Relaxed structures from a DFT study of interstitial Cl near the interface of Si4O5N2 on Si(001)

They can include metastable forms and reference structures, such as a clean host or a free molecule. Learned potentials proposed many of the starting structures, and made any amorphous part.

A periodic cell (ClH6N22O54Si154, charge +1), relaxed in r2SCAN:
237
Lattice="11.5491 0 0 0 11.5491 0 -0.5436 -0.5228 28.8671" pbc="T T T"
O 3.114 0.194 0.101
O 5.024 8.987 0.126
O 10.97 7.139 0.166
O 0.327 11.475 0.241
Si 4.739 0.265 0.434
Si 10.244 11.445 0.502
Si 2.237 3.598 0.602
Si 9.317 3.818 0.553
Si 5.274 3.7 0.744
Si 4.307 7.554 0.696
Si 1.762 -0.002 1.038
Si 9.541 7.388 1.014
Si 2.044 7.66 1.1
O 5.561 6.996 1.546
Si 5.175 9.954 1.7
Si 9.529 1.787 1.823
Si 9.711 9.53 1.943
Si 5.489 1.838 2.049
Si 1.781 5.519 2.024
O 6.715 9.725 2.084
Si 9.389 5.468 2.243
Si 1.806 1.936 2.253
Si 5.577 5.475 2.253
Si 1.773 9.585 2.313
Si 7.571 1.695 3.25
Si 7.806 9.533 3.324
Si 11.325 1.885 3.424
Si 11.409 5.528 3.446
Si 3.623 5.487 3.543
Si 3.727 9.434 3.506
Si 3.71 1.744 3.576
Si 7.501 5.508 3.574
Si 11.395 9.493 3.55
Si 7.554 7.572 4.73
Si 11.38 -0.075 4.794
Si 7.533 3.546 4.817
Si 3.722 7.473 4.825
Si 11.401 7.495 4.798
Si 7.597 11.396 4.75
Si 11.378 3.695 4.898
Si 3.744 11.355 4.868
Si 3.694 3.632 4.954
Si 9.462 7.534 6.15
Si 5.648 3.639 6.24
Si 9.44 3.667 6.222
Si 1.773 7.527 6.171
Si 5.659 7.539 6.162
Si 1.765 11.396 6.154
Si 5.684 11.376 6.167
Si 9.48 11.432 6.173
Si 1.75 3.655 6.263
Si 5.656 5.614 7.546
Si 1.743 9.474 7.505
Si 5.63 9.46 7.535
Si 9.468 9.479 7.51
Si 1.773 1.72 7.58
Si 5.636 1.712 7.574
Si 9.471 1.752 7.593
Si 1.772 5.619 7.573
Si 9.44 5.625 7.552
Si -0.143 1.726 8.939
Si 3.703 1.721 8.919
Si 7.541 1.733 8.941
Si -0.169 5.623 8.923
Si 3.714 5.62 8.92
Si 7.543 5.629 8.946
Si -0.159 9.485 8.887
Si 3.666 9.482 8.862
Si 7.551 9.479 8.899
Si -0.153 -0.183 10.32
Si 7.531 -0.177 10.322
Si -0.147 3.665 10.265
Si 3.701 3.657 10.252
Si 7.527 3.669 10.262
Si -0.155 7.584 10.261
Si 3.671 7.588 10.253
Si 7.539 7.579 10.278
Si 3.671 11.36 10.288
Si 1.785 3.643 11.627
Si 9.455 3.629 11.592
Si 5.609 3.675 11.626
Si 9.477 7.607 11.619
Si 5.592 7.658 11.611
Si 1.778 -0.184 11.696
Si 5.574 -0.172 11.666
Si 9.467 -0.167 11.679
Si 1.757 7.556 11.654
Si 9.491 5.604 12.82
Si 5.542 5.688 12.843
Si 5.568 1.75 13.018
Si 9.45 1.754 13.047
Si 1.759 5.578 12.953
Si 1.754 1.748 13.062
Si 1.807 9.454 13.089
Si 5.62 9.518 13.117
Si 9.454 9.489 13.077
Si 7.526 5.768 14.03
Si -0.213 5.438 14.242
Si 3.695 5.669 14.302
Si -0.182 1.71 14.44
Si 7.486 1.719 14.38
Si 3.679 1.809 14.443
Si -0.152 9.42 14.409
Si 3.716 9.46 14.533
Si 7.56 9.624 14.518
Si 7.326 3.855 15.279
Si -0.133 7.359 15.532
Si 7.527 7.544 15.581
Si 3.606 3.809 15.748
Si -0.187 -0.231 15.818
Si 3.734 -0.103 15.829
Si -0.272 3.618 15.834
Si 3.728 7.472 15.866
Si 7.619 -0.014 16.067
Si 9.054 3.858 16.753
Si 5.619 4.453 16.791
Si 9.474 7.081 16.779
Si 5.771 6.806 16.94
Si 1.68 6.888 16.93
Si 1.743 0.176 17.037
H 1.732 1.675 17.048
Si 1.691 4.381 17.062
Si 5.575 -0.039 17.329
N 9.25 5.428 17.419
Si 9.675 -0.036 17.489
O 8.293 2.757 17.785
O 1.378 7.867 18.226
O 5.357 10.121 18.24
O 6.033 3.967 18.34
N 5.64 1.354 18.441
N 9.744 7.633 18.421
O 6.252 7.004 18.503
O 9.475 10.232 18.466
O 10.222 1.109 18.564
Si 6.888 2.613 18.613
O 1.953 3.722 18.551
Si 9.65 6.008 18.956
Si 1.829 -0.047 19.376
Si 9.372 8.939 19.428
O 11.085 5.439 19.453
N 3.546 -0.093 19.632
O 3.409 8.677 19.598
Si 4.421 9.952 19.584
Si 1.798 8.383 19.694
Si 4.52 1.337 19.796
Si 7.092 7.098 19.887
N 1.024 1.494 19.963
Si 1.888 3.052 20.028
N 7.779 8.69 20.02
Si 10.849 1.319 20.065
O 7.376 2.359 20.127
N 8.426 5.947 20.134
N 1.173 9.996 20.075
N 3.456 2.546 20.563
O 1.328 7.105 20.67
O 7.544 -0.26 20.804
Si 0.402 5.715 20.803
O 10.353 9.028 20.773
O 5.41 9.729 20.848
O 10.116 2.505 20.905
H 6.096 6.887 20.94
O 10.614 0.002 20.972
O 1.272 4.302 20.973
Si 7.02 9.781 21.08
Si 7.019 1.219 21.246
Si -0.113 10.181 21.208
N 5.339 1.186 21.358
Si 8.955 5.685 21.738
N 10.689 5.934 21.996
H 2.866 0.547 22.085
Si 3.839 1.644 22.062
O 8.607 4.186 22.243
Si 9.225 2.695 22.269
O 7.962 1.685 22.475
O 8.036 6.725 22.597
O 7.38 9.333 22.616
O 0.525 10.292 22.717
Si 7.236 7.903 23.362
O 5.626 7.656 23.468
O 3.873 2.087 23.638
O 10.158 2.453 23.564
H 0.996 4.53 23.631
Si 10.938 6.194 23.672
O 10.855 7.764 24.114
N 0.8 5.367 24.167
Si 1.008 10.859 24.184
H 7.101 4.419 24.298
O 2.522 -0.107 24.37
O 9.634 5.584 24.437
O 3.271 8.248 24.471
O 0.045 0.534 24.609
Si 4.715 7.595 24.797
Si 3.594 1.015 24.861
Si 10.459 1.633 24.917
N 7.806 7.778 24.984
N 7.136 4.964 25.148
O 4.984 0.264 25.244
N 0.9 9.512 25.246
O 4.644 6.047 25.302
Si 8.389 6.109 25.319
Si 10.929 8.745 25.412
O 9.786 9.882 25.503
O 9.169 0.879 25.551
Si 2.168 8.46 25.647
Si 1.3 5.418 25.801
O 10.949 2.715 25.999
O 1.69 6.969 26.009
O 2.415 4.269 26.104
Si 5.755 5.16 26.119
N 5.343 8.552 26.115
N 7.239 10.53 26.052
O 3.119 1.812 26.189
Si 7.048 8.818 26.151
Si 8.874 11.002 26.249
Si 5.911 -0.021 26.552
N 5.106 3.67 26.675
O 10.9 7.886 26.781
Si 3.41 3.249 26.909
N 0.026 5.181 26.948
N 8.895 6.13 26.942
O 2.881 9.034 26.997
O 6.454 1.346 27.235
Si -0.366 3.555 27.343
O 6.322 6.006 27.428
Si 10.499 6.439 27.411
Si 4.423 9.194 27.392
O 7.505 8.36 27.645
Si 6.123 2.825 27.839
N 4.954 10.765 27.798
O 9.135 -0.502 27.852
Cl 3.533 5.969 27.894
Si 7.673 6.752 27.976
O 0.804 2.781 28.137
O 7.538 3.428 28.344
O 10.006 3.575 28.424
H 1.185 7.312 28.539
N 3.237 3.098 28.671

A periodic cell (ClH6N22O54Si154, charge +1), relaxed in r2SCAN:
237
Lattice="11.5491 0 0 0 11.5491 0 -0.5436 -0.5228 28.8671" pbc="T T T"
O 10.925 7.199 0.141
O 3.229 11.253 0.209
Si 4.8 10.803 0.273
O 0.369 11.447 0.284
Si 10.269 11.438 0.477
Si 9.233 3.807 0.569
Si 4.349 7.688 0.645
Si 5.199 3.004 0.667
Si 2.218 3.554 0.657
Si 9.485 7.424 0.979
Si 1.815 11.419 1.097
Si 2.112 7.756 1.168
O 5.63 4.389 1.456
O 5.607 7.134 1.506
Si 9.558 1.81 1.844
Si 9.563 9.59 1.92
Si 1.829 5.581 2.031
Si 9.374 5.52 2.233
Si 1.884 1.875 2.27
Si 5.611 5.71 2.405
Si 5.57 10.626 2.417
Si 5.538 1.474 2.471
Si 1.743 9.595 2.483
Si 7.615 9.75 3.329
Si 7.666 1.872 3.413
Si 11.372 1.916 3.423
Si 11.416 5.606 3.428
Si 3.615 5.71 3.605
Si 11.268 9.557 3.582
Si 7.555 5.727 3.654
Si 3.718 9.741 3.686
Si 3.664 1.891 3.779
Si 11.341 -0.008 4.84
Si 11.36 7.567 4.822
Si 7.541 7.777 4.788
Si 7.63 0.002 4.858
Si 7.571 3.751 4.893
Si 11.399 3.768 4.882
Si 3.72 7.693 4.888
Si 3.688 3.846 5.022
Si 3.637 0.001 5.119
Si 5.68 -0.044 6.248
Si 1.741 7.663 6.198
Si 5.653 7.664 6.22
Si 9.45 7.661 6.201
Si 1.655 -0.037 6.3
Si 9.489 -0.022 6.271
Si 1.734 3.788 6.303
Si 5.659 3.767 6.285
Si 9.482 3.785 6.261
Si 5.638 1.841 7.629
Si 9.474 1.873 7.644
Si 1.751 5.748 7.605
Si 5.657 5.728 7.592
Si 9.442 5.737 7.59
Si 1.703 9.563 7.586
Si 5.629 9.574 7.595
Si 9.482 9.574 7.588
Si 1.728 1.864 7.65
Si 3.688 1.818 8.948
Si 3.703 5.716 8.944
Si 3.655 9.569 8.901
Si 7.551 9.564 8.949
Si -0.164 1.849 9.014
Si 7.542 1.835 8.986
Si 7.546 5.714 8.982
Si 11.373 5.739 8.969
Si 11.378 9.569 8.977
Si 3.665 -0.101 10.311
Si 3.691 3.748 10.276
Si -0.162 3.781 10.319
Si 7.524 3.759 10.303
Si -0.16 7.666 10.33
Si 3.667 7.669 10.284
Si 7.541 7.656 10.314
Si -0.156 -0.084 10.37
Si 7.533 -0.089 10.354
Si 5.599 3.746 11.649
Si 9.444 3.709 11.634
Si 5.59 7.72 11.634
Si 1.783 -0.112 11.725
Si 5.57 -0.105 11.683
Si 9.462 -0.094 11.714
Si 1.783 3.719 11.656
Si 1.764 7.62 11.691
Si 9.467 7.668 11.663
Si 9.481 5.669 12.863
Si 5.538 5.751 12.865
Si 5.566 1.812 13.029
Si 1.766 5.639 12.984
Si 1.758 1.813 13.082
Si 9.448 1.821 13.073
Si 1.816 9.517 13.107
Si 5.619 9.577 13.13
Si 9.453 9.551 13.1
Si 7.514 5.814 14.059
Si -0.21 5.475 14.256
Si 3.701 5.713 14.327
Si -0.178 1.746 14.45
Si 7.481 1.763 14.39
Si -0.145 9.461 14.41
Si 3.685 1.853 14.455
Si 3.721 9.497 14.547
Si 7.558 9.665 14.528
Si 7.317 3.891 15.292
Si -0.125 7.402 15.526
Si 7.518 7.588 15.6
Si -0.186 -0.204 15.817
Si 3.741 -0.068 15.827
Si -0.263 3.644 15.835
Si 3.618 3.842 15.759
Si 3.731 7.509 15.887
Si 7.623 0.017 16.06
Si 9.065 3.875 16.737
Si 5.625 4.466 16.821
Si 9.481 7.111 16.758
Si 5.769 6.82 16.949
Si 1.679 6.897 16.924
Si 1.749 0.198 17.024
H 1.733 1.695 17.053
Si 1.7 4.395 17.058
Si 5.588 -0.033 17.313
N 9.288 5.45 17.376
Si 9.671 -0.03 17.478
O 8.312 2.784 17.785
O 1.353 7.848 18.229
O 5.379 10.115 18.213
N 5.66 1.354 18.426
O 6.05 3.964 18.365
N 9.766 7.641 18.403
O 10.234 1.121 18.536
O 1.976 3.713 18.533
O 6.257 6.988 18.509
O 9.444 10.241 18.459
Si 6.913 2.607 18.614
Si 9.705 6.008 18.914
Si 1.848 -0.061 19.351
O 11.141 5.44 19.413
Si 9.368 8.933 19.41
O 3.413 8.659 19.55
Si 4.43 9.93 19.546
N 3.565 -0.111 19.603
Si 1.805 8.367 19.682
Si 4.545 1.317 19.775
N 1.046 1.478 19.943
Si 7.131 7.037 19.872
Si 10.871 1.312 20.033
Si 1.918 3.03 20.005
N 7.791 8.639 20.018
N 1.185 9.984 20.043
O 7.42 2.29 20.112
N 8.474 5.883 20.076
N 3.481 2.521 20.543
O 1.349 7.09 20.672
O 10.358 9.01 20.745
O 7.547 -0.333 20.828
Si 0.443 5.682 20.781
O 5.399 9.682 20.819
O 10.603 -0.018 20.904
O 10.158 2.485 20.904
H 6.151 6.79 20.93
O 1.318 4.278 20.951
Si 7.003 9.712 21.076
Si 7.043 1.161 21.239
Si -0.116 10.172 21.151
N 5.361 1.156 21.339
Si 9.003 5.582 21.67
H 2.883 0.507 22.041
Si 3.854 1.605 22.034
N 10.724 5.812 21.972
O 8.612 4.108 22.21
Si 9.257 2.63 22.266
O 7.999 1.614 22.465
O 8.125 6.643 22.518
O 7.302 9.216 22.61
O 0.51 10.306 22.649
O 5.668 7.315 23.312
Si 7.248 7.742 23.278
O 3.868 2.031 23.613
O 10.191 2.393 23.566
H 1.014 4.387 23.652
Si 10.927 6.029 23.662
O 10.822 7.601 24.078
Si 1.007 10.795 24.126
N 0.785 5.212 24.192
O 3.25 7.95 24.23
O 2.536 -0.205 24.302
H 7.08 4.271 24.334
O 9.621 5.415 24.424
O 0.086 0.474 24.631
Si 4.71 7.34 24.601
Si 3.6 0.919 24.804
Si 10.49 1.573 24.924
N 7.841 7.637 24.889
O 5.002 0.166 25.14
N 0.89 9.365 25.06
N 7.122 4.829 25.177
O 4.611 5.864 25.285
Si 8.384 5.978 25.295
Si 10.923 8.637 25.325
Si 2.156 8.291 25.393
O 9.813 9.802 25.431
O 9.199 0.8 25.523
Si 1.283 5.305 25.828
N 5.378 8.412 25.798
N 7.285 10.412 25.931
O 10.969 2.643 26.031
O 1.71 6.858 25.97
Si 7.071 8.703 25.996
O 3.119 1.684 26.145
Si 5.732 5.022 26.145
O 2.372 4.144 26.193
Si 8.904 10.911 26.198
Si 5.962 -0.14 26.418
O 2.903 9.039 26.614
N 5.079 3.54 26.727
O 10.909 7.829 26.724
Si 3.386 3.092 26.931
N 8.871 6.086 26.921
O 6.592 1.213 27.039
N -0.009 5.136 26.967
Si 4.436 9.068 26.997
Si -0.446 3.523 27.371
O 6.278 5.926 27.418
Si 10.473 6.416 27.398
O 7.407 8.288 27.535
N 4.99 10.575 27.597
Si 6.092 2.568 27.788
O 9.184 10.963 27.806
Si 7.625 6.702 27.932
Cl 3.472 5.83 28.038
O 0.656 2.787 28.284
O 9.82 3.577 28.32
O 7.367 3.311 28.463
H 1.176 7.496 28.631
O 4.341 8.517 28.632
N 3.174 2.814 28.672

A periodic cell (ClH6N22O54Si154, charge +1), relaxed in r2SCAN:
237
Lattice="11.5491 0 0 0 11.5491 0 -0.5436 -0.5228 28.8671" pbc="T T T"
Cl 3.615 6.889 0.052
O 10.699 7.211 0.117
O 0.374 11.383 0.28
O 3.279 11.44 0.272
Si 9.207 3.832 0.541
O 8.023 7.182 0.465
Si 10.276 11.433 0.481
Si 5.215 3.345 0.577
Si 2.18 3.561 0.623
Si 4.925 11.451 0.557
Si 1.747 7.574 0.991
Si 5.401 7.886 1.039
O 5.786 4.77 1.117
Si 1.83 11.414 1.084
Si 9.492 7.415 1.221
Si 9.519 1.799 1.8
Si 9.567 9.608 1.991
Si 5.458 1.667 2.078
Si 1.698 5.494 2.065
Si 1.817 1.865 2.233
Si 5.432 9.798 2.235
Si 9.413 5.435 2.334
Si 5.687 5.905 2.266
Si 1.811 9.473 2.348
Si 7.552 1.756 3.254
Si 11.325 1.88 3.405
Si 7.561 9.619 3.356
Si 3.645 5.694 3.483
Si 11.345 9.484 3.544
Si 3.686 1.783 3.607
Si 11.4 5.497 3.55
Si 7.53 5.677 3.661
Si 3.669 9.535 3.727
Si 7.536 -0.067 4.778
Si 11.36 -0.07 4.795
Si 7.497 3.639 4.806
Si 11.361 7.514 4.842
Si 7.549 7.692 4.837
Si 11.376 3.653 4.943
Si 3.704 3.759 4.875
Si 3.672 7.547 4.944
Si 3.638 -0.081 5.002
Si 1.679 -0.083 6.244
Si 5.635 -0.112 6.211
Si 9.446 -0.092 6.172
Si 5.619 3.697 6.233
Si 9.409 3.694 6.225
Si 1.715 7.566 6.242
Si 5.635 7.586 6.233
Si 9.453 7.595 6.224
Si 1.775 3.703 6.253
Si 1.748 1.797 7.623
Si 5.604 1.777 7.593
Si 9.441 1.783 7.597
Si 1.741 5.643 7.604
Si 5.641 5.644 7.58
Si 9.42 5.648 7.572
Si 1.706 9.521 7.558
Si 5.605 9.516 7.579
Si 9.459 9.538 7.559
Si 3.683 1.759 8.947
Si 3.693 5.65 8.941
Si 3.642 9.521 8.896
Si 7.533 9.517 8.93
Si 11.367 9.534 8.941
Si 7.516 1.768 8.953
Si 11.372 1.789 8.959
Si 7.53 5.648 8.971
Si 11.354 5.647 8.952
Si 3.658 -0.153 10.313
Si -0.164 -0.127 10.344
Si 7.513 -0.14 10.343
Si -0.176 3.703 10.303
Si 3.685 3.689 10.277
Si 7.515 3.692 10.287
Si -0.173 7.613 10.284
Si 3.656 7.616 10.271
Si 7.527 7.604 10.294
Si 1.769 3.668 11.646
Si 5.595 3.697 11.646
Si 9.434 3.653 11.624
Si 9.462 7.625 11.637
Si 5.579 7.678 11.624
Si 1.768 -0.15 11.715
Si 5.561 -0.148 11.687
Si 9.454 -0.132 11.694
Si 1.744 7.578 11.669
Si 9.48 5.627 12.843
Si 5.534 5.71 12.858
Si 5.559 1.771 13.036
Si 1.752 5.599 12.967
Si 1.749 1.774 13.078
Si 9.442 1.776 13.071
Si 1.802 9.478 13.095
Si 5.612 9.535 13.129
Si 9.448 9.512 13.081
Si 7.517 5.785 14.045
Si -0.216 5.447 14.252
Si 3.687 5.684 14.316
Si 7.479 1.731 14.393
Si -0.155 9.434 14.407
Si -0.183 1.719 14.451
Si 3.67 1.825 14.456
Si 3.709 9.471 14.541
Si 7.557 9.637 14.522
Si 7.323 3.866 15.286
Si -0.125 7.375 15.527
Si 7.528 7.56 15.591
Si -0.185 -0.226 15.819
Si 3.729 -0.091 15.831
Si -0.265 3.622 15.84
Si 3.605 3.821 15.758
Si 3.723 7.484 15.879
Si 7.624 -0.009 16.067
Si 9.064 3.858 16.743
Si 5.62 4.453 16.801
Si 9.488 7.09 16.767
Si 5.771 6.806 16.935
Si 1.676 6.893 16.94
Si 1.742 0.164 17.047
H 1.726 1.663 17.076
Si 1.695 4.382 17.075
Si 5.582 -0.038 17.313
N 9.287 5.432 17.391
Si 9.684 -0.042 17.489
O 8.307 2.763 17.784
O 1.358 7.864 18.237
O 5.365 10.109 18.204
O 6.042 3.961 18.346
N 5.656 1.346 18.434
N 9.787 7.625 18.41
O 6.267 6.983 18.492
O 9.492 10.221 18.462
O 10.238 1.097 18.565
Si 6.903 2.607 18.611
O 1.971 3.705 18.554
Si 9.703 5.995 18.927
Si 1.843 -0.069 19.385
O 11.132 5.423 19.439
Si 9.399 8.923 19.418
Si 4.429 9.932 19.545
N 3.563 -0.111 19.614
O 3.417 8.659 19.561
Si 1.81 8.368 19.7
Si 4.541 1.315 19.789
Si 7.131 7.056 19.861
N 1.048 1.473 19.966
Si 1.915 3.028 20.03
N 7.803 8.656 19.989
Si 10.874 1.297 20.062
O 7.396 2.336 20.121
N 8.472 5.902 20.089
N 1.197 9.979 20.107
N 3.48 2.517 20.567
O 1.359 7.083 20.676
O 7.562 -0.293 20.773
Si 0.44 5.689 20.799
O 10.367 9.01 20.771
O 5.419 9.7 20.803
O 10.147 2.486 20.896
H 6.136 6.832 20.91
O 10.636 -0.016 20.975
O 1.31 4.28 20.976
Si 7.026 9.75 21.033
Si 7.045 1.185 21.231
Si -0.102 10.16 21.228
N 5.365 1.151 21.349
Si 8.996 5.625 21.691
N 10.726 5.882 21.993
H 2.895 0.5 22.074
Si 3.865 1.599 22.059
O 8.628 4.14 22.219
Si 9.256 2.654 22.26
O 7.998 1.636 22.459
O 8.048 6.657 22.508
O 7.347 9.276 22.565
O 0.498 10.258 22.753
Si 7.205 7.814 23.242
O 5.597 7.516 23.319
O 3.898 2.037 23.634
O 10.193 2.426 23.553
H 1.111 4.588 23.734
Si 10.95 6.166 23.673
H 7.047 4.378 24.118
O 10.873 7.744 24.08
Si 1.003 10.825 24.215
N 0.814 5.402 24.259
O 2.521 -0.15 24.352
O 9.637 5.538 24.415
O 3.199 8.186 24.422
O 0.079 0.53 24.644
Si 4.677 7.554 24.649
N 7.831 7.711 24.832
Si 3.562 0.987 24.867
Si 10.492 1.636 24.924
N 7.039 4.925 24.968
O 4.503 6.012 25.189
Si 8.327 6.036 25.211
O 4.911 0.216 25.32
N 0.908 9.484 25.302
Si 10.922 8.72 25.382
O 9.807 9.887 25.426
O 9.207 0.89 25.564
Si 2.207 8.45 25.693
N 5.407 8.586 25.828
Si 5.631 5.083 25.923
Si 1.255 5.481 25.913
Si 7.103 8.811 25.935
N 7.286 10.52 25.943
O 10.959 2.748 25.991
O 2.995 1.849 26.118
O 1.696 7.002 26.191
Si 8.905 10.993 26.212
O 2.385 4.386 26.293
Si 5.946 -0.102 26.536
N 5.039 3.619 26.6
O 10.749 7.84 26.724
Si 3.348 3.238 26.905
N 8.735 6.022 26.878
N -0.074 5.213 27.001
O 3.045 8.998 26.976
O 6.578 1.291 27.065
O 6.125 5.974 27.195
Si 4.631 9.038 27.279
Si -0.453 3.574 27.36
Si 10.312 6.422 27.379
O 7.564 8.322 27.415
Si 6.084 2.698 27.702
Si 7.434 6.726 27.727
N 5.102 10.617 27.836
O 9.189 10.996 27.819
O 0.671 2.794 28.208
O 7.402 3.4 28.36
O 9.861 3.605 28.371
O 5.123 8.001 28.436
H 0.733 7.484 28.544
N 3.153 3.044 28.644

A periodic cell (ClH6N22O54Si154, charge +1), relaxed in r2SCAN:
237
Lattice="11.5491 0 0 0 11.5491 0 -0.5436 -0.5228 28.8671" pbc="T T T"
O 10.958 7.196 0.162
O 0.356 11.398 0.307
O 3.229 11.408 0.306
Si 4.923 7.507 0.423
Si 10.262 11.445 0.502
Si 4.868 11.476 0.528
Si 2.211 3.596 0.624
Si 9.301 3.838 0.551
Si 5.229 3.512 0.766
Si 9.498 7.412 0.979
Si 1.787 11.45 1.14
Si 2.087 7.783 1.192
O 6.029 6.747 1.289
O 3.762 8.034 1.396
Si 9.532 1.8 1.819
Si 9.499 9.564 1.914
Si 1.784 5.583 1.999
Si 5.47 1.651 2.114
Si 1.812 1.914 2.244
Si 5.656 5.378 2.205
Si 9.392 5.497 2.234
Si 5.379 9.971 2.297
Si 1.633 9.601 2.512
Si 7.571 1.7 3.273
Si 7.506 9.523 3.286
Si 11.319 1.901 3.423
Si 11.412 5.574 3.435
Si 3.663 5.617 3.474
Si 3.675 1.777 3.628
Si 7.516 5.48 3.599
Si 11.172 9.531 3.598
Si 3.599 9.585 3.755
Si 7.473 7.561 4.746
Si 11.282 -0.035 4.831
Si 11.32 7.521 4.817
Si 7.501 11.405 4.759
Si 7.537 3.542 4.856
Si 3.699 3.737 4.906
Si 11.368 3.729 4.883
Si 3.675 7.529 4.89
Si 3.624 -0.057 5.054
Si 1.632 -0.094 6.249
Si 9.391 -0.109 6.2
Si 1.746 3.708 6.239
Si 5.624 3.67 6.242
Si 9.441 3.673 6.24
Si 9.391 7.538 6.165
Si 1.702 7.558 6.192
Si 5.609 7.555 6.208
Si 5.628 11.424 6.229
Si 1.688 9.497 7.539
Si 9.421 9.485 7.529
Si 1.712 1.797 7.612
Si 5.602 1.764 7.611
Si 9.419 1.768 7.615
Si 1.723 5.647 7.584
Si 5.625 5.625 7.575
Si 9.393 5.631 7.569
Si 5.595 9.485 7.566
Si 3.656 1.75 8.934
Si 3.672 5.64 8.929
Si 11.336 5.641 8.939
Si 3.625 9.502 8.88
Si 7.515 9.498 8.925
Si 11.341 9.497 8.913
Si 7.503 1.77 8.974
Si 11.352 1.763 8.968
Si 7.509 5.639 8.972
Si -0.182 -0.162 10.331
Si 3.64 -0.167 10.297
Si 7.502 -0.154 10.338
Si 3.663 3.68 10.268
Si 7.495 3.693 10.299
Si 11.351 3.693 10.293
Si -0.19 7.597 10.281
Si 3.641 7.604 10.264
Si 7.51 7.593 10.296
Si 9.419 3.65 11.625
Si 1.748 3.658 11.639
Si 5.571 3.693 11.644
Si 9.447 7.617 11.637
Si 5.562 7.67 11.621
Si 1.751 -0.17 11.704
Si 5.544 -0.155 11.676
Si 9.441 -0.147 11.691
Si 1.73 7.567 11.664
Si 9.466 5.622 12.845
Si 5.517 5.705 12.856
Si 5.544 1.764 13.028
Si 1.737 5.59 12.964
Si 1.731 1.76 13.068
Si 9.429 1.767 13.064
Si 1.791 9.466 13.093
Si 5.598 9.531 13.123
Si 9.434 9.503 13.083
Si 7.5 5.782 14.045
Si -0.23 5.444 14.252
Si 3.674 5.68 14.313
Si -0.197 1.714 14.448
Si 7.465 1.728 14.387
Si 3.657 1.818 14.448
Si -0.167 9.428 14.406
Si 3.698 9.467 14.539
Si 7.542 9.634 14.521
Si 7.311 3.863 15.286
Si -0.138 7.37 15.528
Si 7.514 7.557 15.591
Si -0.193 -0.231 15.818
Si 3.725 -0.095 15.829
Si -0.278 3.619 15.838
Si 3.596 3.816 15.752
Si 3.716 7.479 15.876
Si 7.613 -0.009 16.064
Si 9.053 3.862 16.745
Si 5.61 4.453 16.802
Si 9.473 7.092 16.771
Si 5.762 6.807 16.945
Si 1.669 6.891 16.931
Si 1.738 0.173 17.037
H 1.718 1.672 17.053
Si 1.686 4.381 17.067
Si 5.576 -0.036 17.319
N 9.268 5.435 17.397
Si 9.675 -0.041 17.487
O 8.298 2.764 17.784
O 1.361 7.868 18.225
O 5.363 10.115 18.216
O 6.033 3.963 18.347
N 5.649 1.35 18.436
N 9.767 7.632 18.413
O 1.968 3.712 18.546
O 6.257 6.993 18.503
O 9.473 10.229 18.465
O 10.235 1.102 18.555
Si 6.895 2.611 18.613
Si 9.685 6.002 18.934
Si 1.842 -0.057 19.373
O 11.12 5.433 19.433
Si 9.386 8.931 19.425
N 3.559 -0.102 19.622
O 3.416 8.667 19.566
Si 4.428 9.94 19.559
Si 1.807 8.376 19.688
Si 4.536 1.324 19.794
Si 7.118 7.067 19.876
N 1.044 1.483 19.956
Si 1.91 3.039 20.024
N 7.795 8.665 20.011
Si 10.869 1.309 20.053
O 7.39 2.343 20.122
N 8.457 5.914 20.101
N 1.189 9.989 20.076
N 3.476 2.534 20.563
O 1.353 7.094 20.664
O 7.553 -0.283 20.789
Si 0.432 5.702 20.79
O 10.367 9.023 20.77
O 5.415 9.709 20.821
O 10.139 2.499 20.884
H 6.128 6.841 20.93
O 10.631 -0.005 20.965
O 1.299 4.289 20.966
Si 7.022 9.759 21.058
Si 7.04 1.198 21.239
Si -0.096 10.175 21.207
N 5.358 1.167 21.355
Si 8.993 5.645 21.702
N 10.72 5.906 21.98
H 2.878 0.542 22.083
Si 3.862 1.63 22.063
O 8.63 4.157 22.224
Si 9.256 2.67 22.254
O 7.998 1.654 22.462
O 8.084 6.697 22.537
O 7.356 9.302 22.594
O 0.546 10.286 22.713
Si 7.255 7.845 23.295
O 5.659 7.498 23.366
O 10.21 2.435 23.534
O 3.913 2.064 23.641
H 0.992 4.485 23.658
Si 10.955 6.166 23.661
O 10.888 7.734 24.109
N 0.811 5.338 24.173
Si 1.057 10.841 24.177
H 7.084 4.405 24.3
O 2.581 -0.142 24.358
O 9.645 5.547 24.409
O 3.281 8.183 24.381
O 0.12 0.537 24.605
Si 4.748 7.569 24.694
Si 3.633 0.992 24.866
Si 10.531 1.64 24.898
N 7.868 7.76 24.897
N 7.122 4.968 25.14
N 0.951 9.486 25.229
O 5.023 0.267 25.281
O 4.626 6.069 25.343
Si 8.405 6.093 25.285
Si 10.973 8.734 25.395
O 9.248 0.897 25.547
O 9.842 9.888 25.481
Si 2.227 8.423 25.601
Si 1.306 5.407 25.808
N 5.434 8.644 25.86
O 11.024 2.741 25.962
O 1.726 6.949 26.008
Si 7.128 8.846 26.02
N 7.312 10.566 26.021
O 2.399 4.239 26.131
Si 5.743 5.159 26.12
O 3.124 1.791 26.18
Si 8.943 11.019 26.235
Si 5.971 -0.025 26.574
N 5.096 3.672 26.712
O 10.921 7.888 26.77
Si 3.402 3.216 26.924
N 8.903 6.123 26.912
O 3.008 8.993 26.91
N 0.03 5.192 26.964
O 6.517 1.349 27.242
Si 4.575 9.139 27.235
Si -0.381 3.565 27.331
O 6.304 6.029 27.413
Si 10.5 6.455 27.408
O 7.569 8.375 27.515
O 9.213 -0.478 27.837
N 5.024 10.707 27.806
Si 6.105 2.8 27.862
Si 7.675 6.783 27.916
Cl 3.337 5.829 28.064
O 0.746 2.79 28.182
O 9.925 3.557 28.334
O 7.461 3.48 28.427
O 4.999 8.217 28.512
H 1.254 7.531 28.642
N 3.204 3.005 28.684
